Compound & Symmetry & Case & Method & Remark & Result \\
\hline
Co$_{2}$AgAl & P-6m2 & Pb substituting for Ag, 1/9 substitution & LDA & doubtful & net spin moment of the cell 5.46 μB \\
Nb$_{3}$Si$_{2}$ & P4/mbm & Sb substituting for Si, 1/12 substitution & r²SCAN & - & density of states within about 0.4 eV of the Fermi level 0.560 states/eV per atom \\
Sc$_{4}$AsTe$_{4}$ & C2/m & (010) surface plane, 4.0 Å thick & r²SCAN & - & density of states within about 0.2 eV of the Fermi level 0.582 states/eV per atom \\
CaAu$_{6}$Zn$_{6}$ & P6/mmm & neutral H at an interstitial site, 39-site supercell, all Δμ = 0 relative to the elemental phases & GGA-PBEsol & - & formation energy 0.52 eV \\
Fe4Al3Si & P4/mmm & - & PBEsol+DMFT & - & largest lasting moment of a d shell in the paramagnet 0.530 μB; largest instantaneous moment of a d shell 1.695 μB \\
CuPSe & Pnma & (001) surface plane, 8.0 Å thick & HISS & doubtful: it includes the strain energy of another functional's geometry & surface energy 1.24 J/m² \\
Ag$_{2}$VPO$_{6}$ & C2/m & Ta substituting for vanadium, 1/4 substitution & GGA-PBEsol & - & theoretical widest gap near the Fermi level 1.387 eV; theoretical gap between filled and empty levels 1.387 eV \\
In$_{4}$GaAl$_{3}$P$_{8}$ & Pm & neutral vacant Al site (site 1 of 3), 32-site supercell, all Δμ = 0 relative to the elemental phases & GGA-PBEsol & doubtful & formation energy 4.60 eV \\
Zr$_{5}$Ti$_{3}$N$_{8}$ & Cmm2 & neutral vacant Zr site (site 4 of 4), 32-site supercell, all Δμ = 0 relative to the elemental phases & r2SCAN+D3(BJ)-ATM & - & formation energy 2.86 eV \\
monoclinic Pt$_{3}$Si & - & Ir substituting for Pt (site 2 of 3), 1/24 substitution & r²SCAN & - & lattice constant a 7.699 Å; lattice constant b 7.838 Å; lattice constant c 5.385 Å; mean distance from the doped site to its 12 nearest neighbours 2.785 Å; change in volume per atom -0.333 % \\
TiMoS$_{2}$Te$_{2}$ & P-6m2 & neutral antisite Te on the Ti sublattice, 24-atom host supercell & r2SCAN+D3(BJ) & - & mean outward shift of the defect site's first shell of neighbours 0.166 Å; largest shift of a host atom 0.172 Å \\
Mg2YPd4Al & R-3m & (10-10) surface, 6.5 Å film & r²SCAN & doubtful & density of states within about 0.2 eV of the Fermi level 0.371 states/eV per atom \\
Ba$_{2}$Pd$_{4}$Sn$_{3}$Bi & C222 & Pb substituting for Sn (5-fold site), 1/9 substitution & r²SCAN & - & substitution energy 0.37 eV \\
Rb$_{3}$Na$_{2}$AuSb$_{2}$ & R-3m & Bi substituting for Sb, 1/8 substitution & GGA-PBEsol & - & theoretical widest gap near the Fermi level 0.626 eV; theoretical gap between filled and empty levels 0.626 eV \\
KHBr2 & I4/mcm & (100) surface, 10.9 Å film & GGA-PBEsol & - & ionization energy 6.89 eV \\
Cd$_{2}$Hg$_{3}$ZnS$_{6}$ & P3m1 & - & r²SCAN & - & lattice constant a 4.109 Å; lattice constant c 20.28 Å \\